Calculated properties

compound & case & method & remark & reaction energy with each species adsorbed separately [eV] \\
\hline
reaction AlH(hfac)* → Al(hfac)* + H* on Ru(0001) & hfac: hexafluoroacetylacetonate & RPBE//rev-vdW-DF2 & this method puts whole depositions too far uphill & -0.19 \\